* monoclinic ZrO2(-111) hydroxylated to 4.5 bridged OH groups/nm², surface Zr atom (bonded to 6 O, and to S of the adsorbate; 1.2 Å below the adsorbate-free surface's top heavy atom) beside reacted HexSH (split into C6H13S (on Zr) and H (on O)), 0.75 nm⁻² coverage: r2SCAN ΔSCF on r2SCAN+rVV10 geometries (remark: its lab check passed, but had no case like this; other products may be lower; less sure for a transition metal in a compound) core-level Zr 3d5/2 binding-energy shift (relative to the substrate's own line) -0.07 eV, initial-state part of the Zr 3d5/2 shift (relative to the substrate's own line) 0.04 eV, final-state (screening) part of the Zr 3d5/2 shift (relative to the substrate's own line) -0.11 eV
* α-cristobalite SiO2(101) with 4.9 single silanols per nm², Zr atom (in C9H17N2Zr; bonded to 2 N and 5 C, and to O of the surface) of the adsorbed product of the step O-H* + ZrCp(NMe2)3 → O-Zr(C5H5)(NMe2)2* + HNMe2, coverage 0.61 per nm²: PBEsol ΔSCF on r2SCAN+rVV10 geometries (remark: not checked against measurements; the product may have lower forms; less sure for a transition metal in a compound) core-level Zr 3d5/2 binding-energy shift (relative to Zr bonded to 3 N and 5 C in gaseous ZrCp(NMe2)3) 0.93 eV